Calculated properties

Y substituting for Hf at the (011) twin boundary in monoclinic HfO2, substituting for Hf 2.2 Å from the boundary plane, charge -1, one solute atom per 1.13 nm²
functional: DFT (r2SCAN)
remark: not checked against measurements; no finite-size charge correction; the two grains differ in potential
impurity segregation energy with respect to a substitutional lattice site in bulk HfO₂ (negative if bound): -0.52 eV